Compound & Case & Method & Remark & Initial-state indium 1s core-electron binding energy minus its mean value in the film without defects [eV] & In 1s binding energy shift in the initial-state approximation, relative to the same atom without the defect [eV] \\
\hline
amorphous InGaZnO4 of low density (4.75 g/cm³) & In atom (bonded to 5 O; 3.96 Å from the defect) at an O vacancy (charge 0; the missing O was bonded to 2 In and 1 Zn; nearest metals Zn at 1.6 Å, In at 1.9 Å, In at 2.5 Å, Ga at 3.0 Å and Ga at 3.5 Å) & r²SCAN & not checked against measurements; a learned potential made the glass; with the core hole its sign may differ & -0.02 & 0.01 \\
amorphous In-Ga-Zn oxide (In:Ga:Zn = 10:1:1) & In atom (bonded to 5 O; 2.86 Å from the defect) at an O vacancy (charge +2; the missing O was bonded to 3 In; nearest metals In at 2.4 Å, In at 2.6 Å, In at 2.9 Å, In at 2.9 Å and Zn at 3.2 Å) & r²SCAN & not checked against measurements; a learned potential made the glass; without the cell's charged background, about 0.2 eV higher per unit of positive charge; with the core hole its sign may differ & 0.61 & 0.44 \\
amorphous In-Ga oxide (In:Ga = 3:1) & In atom (bonded to 5 O; to 6 O without the defect; 2.22 Å from the defect) at an O vacancy (charge +2; the missing O was bonded to 4 In; nearest metals In at 2.0 Å, In at 2.2 Å, In at 2.3 Å, In at 3.0 Å and Ga at 3.2 Å) & r²SCAN & not checked against measurements; a learned potential made the glass; without the cell's charged background, about 0.2 eV higher per unit of positive charge; with the core hole its sign may differ & -0.09 & 0.70 \\
amorphous In2O3 & In atom (bonded to 5 O; 3.77 Å from the defect) at an O vacancy (charge +2; the missing O was bonded to 3 In; nearest metals In at 2.2 Å, In at 2.4 Å, In at 2.6 Å, In at 3.2 Å and In at 3.6 Å) & r²SCAN & not checked against measurements; a learned potential made the glass; without the cell's charged background, about 0.2 eV higher per unit of positive charge; with the core hole its sign may differ & -0.10 & -0.13 \\